| Formula | Symmetry | System | Method | Remark | Result | experiment |
|---|---|---|---|---|---|---|
| Al7As4Sb3 | R3m, rhombohedral | Se_Sb (site 1 of 3), 1-in-9 replacement | PBE | - | a 4.198 Å; lattice parameter c 71.84 Å; average of the 4 shortest interatomic distances from the doping site 2.588 Å; lattice volume change on a per-atom basis -0.747 % | - |
| SnHfS3 | Pnma | - | PBEsol | - | calculated bandgap energy 0.67 eV | - |
| AlMn3 | Fm-3m, cubic | - | LDA | not the ground state; doubtful | density of states N(E) averaged over approximately E_F ± 0.2 eV 1.281 states/eV per atom; ⟨v_F⟩ 1.504 10⁵ m/s; maximum local spin moment 1.851 μB | - |
| Cd2HgS2Te | P3m1 | P substituting for S (next to 3 Cd and 1 Hg), 1 in 8 | r²SCAN | - | substitution energy E_sub 1.45 eV | - |
| AlGa2As3(010) | Imm2, orthorhombic | film 6.0 angstroms in thickness | r²SCAN | - | calculated bandgap energy 0.57 eV | - |
| In4AsP3 | P-43m | Ge substituting for P, 1 in 12 | PBE | - | a 6.030 Å; average of the 4 shortest interatomic distances from the doping site 2.628 Å; lattice volume change on a per-atom basis 0.808 % | - |
| TaBiS2Se2 | Cm, monoclinic | nanosheet, thickness 1 layer | rSCAN | doubtful | electron work function 5.91 eV | - |
| BaZnF4 | Cmc21 | - | PBE0@PBE | - | calculated minimum direct energy gap 8.084 eV | - |
| w-BN | P63mc | - | PBEsol | - | a 2.540 Å; lattice parameter c 4.202 Å | a = 2.55, c = 4.213 Å (w-BN, 298 K, X-ray structural analysis) |
| BeCdSeTe(11-20) | P3m1, trigonal | film 12.5 angstroms in thickness | PBE0@PBE | - | calculated minimum direct energy gap 2.985 eV | - |
| ordered Mg0.6Zn0.4O | R-3m, rhombohedral | Vac_Mg⁰ (site 1 of 2), periodic cell with 40 atoms | PBEsol | doubtful: the moment doesn't fit the electron count, so bands are partly filled on this k-mesh | net magnetic moment of the simulation cell (spin only) 0.547 μB; maximum local spin moment 0.141 μB | - |
| Pd4Te5S3 | R3 | - | MACE-MPA-0 (machine-learned potential) | - | arithmetic mean of the Voigt and Reuss shear moduli 11.42 GPa; Young's modulus E in the Hill approximation 32.03 GPa; Γ-point frequency of the computational cell's topmost phonon branch 191.1 cm^-1 | - |
| NiFeP4 | P2/m, monoclinic | - | PBEsol | - | atomic volume 12.9 Å3/atom | - |
| TaAs | I41md | (100) surface, 3.5 Å film | PBE | - | E_vac − E_VBM 4.90 eV | - |
| ordered CuBr0.5Cl0.5 | Cm, monoclinic | - | PBE | - | heat of formation -0.36 eV/atom | - |
| Sn2PbO3 | Pmmn, orthorhombic | nanosheet, thickness 1 layer | LDA | - | electron affinity (EA) 2.59 eV | - |